First-principles data

| crystal | symmetry | theory | result |
|---|---|---|---|
| Ru4FeGa5 | P4/mmm | DFT (PBEsol) | density of electronic states g(E) within roughly 0.2 eV on either side of the Fermi level 0.912 states/eV per atom; largest atomic spin magnetic moment 1.224 μ_B |
| orthorhombic PuSi | Pnma | GAM | density of electronic states g(E) within roughly 0.2 eV on either side of the Fermi level 2.993 states/eV per atom; spin polarization near E_F 92.82 %; largest atomic spin magnetic moment 5.535 μ_B |